amorphous In2O3, reaction In-O + NH3 → In-NH2 + H-O of one molecule with one In-O bond, at one 2.24 Å bond picked as typical, with the attacked In bonded to 6 O, and the leaving O to 4 In at angles of 99°, 100° and 103° to the bond, in the product by r2SCAN+rVV10 (remark: a learned potential made the glass; other bonds change too; the attacked bond doesn't fully break) -> In···O separation of the attacked centre and the leaving atom 2.22 Å, In–N_mol distance at the attacked In 2.22 Å, internuclear distance r from the transferred H to the N of the attacking molecule 3.20 Å, distance between the leaving-group oxygen and the transferring hydrogen 1.04 Å